[PW91] C54 TiGe2 [Fddd]: density of states within about 0.2 eV of the Fermi energy = 0.373 states/eV per atom
[PBEsol] HfTiAg [I4mm], (100)-oriented surface, 7.7 Å film: density of states within about 0.2 eV of the Fermi energy = 1.119 states/eV per atom
[PBE] CoCuSi4 [R-3m], (11-20)-oriented surface, 5.8 Å film: density of states within about 0.2 eV of the Fermi energy = 0.521 states/eV per atom
[PBE+rVV10L] NbW2CrP2 [P4mm], (110)-oriented surface, 9.0 Å film (remark: doubtful): density of states within about 0.2 eV of the Fermi energy = 0.672 states/eV per atom